DFT results

When La1 Lu3 N6 Y2 [C2/m, No. 12] is calculated with Hartree-Fock, the calculated Eg is 7.56 eV.
We ran vdW-DF-C09 on the (311) face of Ca1 Tl3 [Pm3̄m, No. 221] (8.6 Å film) (remark: doubtful) and found that its density of states within about 0.2 eV of the Fermi energy is 0.522 states/eV per atom.
We ran DFT-PBEsol on a (110) slab of Ag4 Au1 (about 9 Å thick ({210} on the underlying cubic axes), with Cu for the outermost Ag) and found that its average nearest-neighbor distance ⟨dNN⟩ is 2.637 Å, its out-of-plane distance between the outermost atoms is 7.244 Å and its distance from a substituent to the closest unsubstituted atom of the slab is 2.526 Å.
When Lu on the Pb site (site 2 of 2) in red lead (Pb₃O₄) [Pbam, No. 55] (1 in 12) is calculated with DFT-r2SCAN, the lattice constant a is 6.600 Å, the unit cell dimension b is 10.15 Å, the cell length c is 3.478 Å, the average distance from the dopant site to its 6 nearest neighbors is 2.280 Å and the change in average atomic volume is -2.353 %.
When Au2 Cs2 S4 Sn1 [C2/c, No. 15] is calculated with DFT-HSE06, the lattice constant a is 6.210 Å, the unit cell dimension b is 25.63 Å and the cell length c is 7.998 Å.
When Ca3 Pd4 Sn2 [C2/m, No. 12] is calculated with DFT-r2SCAN (remark: doubtful), the density of states within about 0.2 eV of the Fermi energy is 0.410 states/eV per atom.
When Se on the vanadium site in zircon-type yttrium orthovanadate (1 in 6) is calculated with DFT-PBEsol (remark: doubtful: the moment doesn't fit the electron count, so bands are partly filled on this k-mesh), the total spin moment ms of the cell is 0.836 Bohr magnetons and the largest atomic spin magnetic moment is 0.139 Bohr magnetons.
We ran DFT-PBEsol on the (110) surface of ZrWO4 [I41/amd] (7.0 Å film) and found that its WF is 3.26 eV.
We ran DFT-PBEsol on Br4 Cl2 Cs1 In1 Pb1 [C2, No. 5] and found that its volume per atom is 39.1 Å3/atom.
When Ag1 H1 S1 [Aem2, No. 39] is calculated with GW (G0W0 from r²SCAN), the calculated maximum gap around the Fermi energy is 3.159 eV and the calculated E_gap (HOMO-LUMO) is 3.159 eV.
We ran DFT-r2SCAN on W on the vanadium site in Pt4 V1 [C2/m, No. 12] (1 in 6) and found that its lattice constant a is 8.766 Å, its unit cell dimension b is 3.864 Å, its cell length c is 6.199 Å, its average distance from the dopant site to its 12 nearest neighbors is 2.754 Å and its change in average atomic volume is 0.552 %.
We ran DFT-PBEsol on Mg substituting for Ti (12-fold site) in Ti6CuGa2 [P-62m] (1 in 18) and found that its density of states within about 0.4 eV of the Fermi energy is 1.092 states/eV per atom.
When Ag6Ga4Al2Se5S7 [P1] is calculated with DFT-r2SCAN, the volumetric mass density is 4.879 g cm⁻³, the average nearest-neighbor distance ⟨dNN⟩ is 2.370 Å, the lattice constant a is 5.759 Å, the unit cell dimension b is 5.937 Å, the cell length c is 16.43 Å and the average distance d_avg from Se to the 4 nearest atoms is 2.534 Å.
We ran PET-OMAD-S (machine-learned potential) on YSc2Pd3 [P4/mmm] and found that its volume per atom is 18.5 Å3/atom.
When the (100) face of Mg1 O2 Sn1 [Ama2, No. 40] (14.5 Å film) is calculated with DFT-PBEsol, the ionization potential is 4.48 eV.
When Sb on the As site in WZ aluminum arsenide (1 in 24) is calculated with DFT-r2SCAN, the lattice constant a is 4.019 Å, the cell length c is 6.612 Å, the average distance from the dopant site to its 4 nearest neighbors is 2.613 Å and the change in average atomic volume is 1.097 %.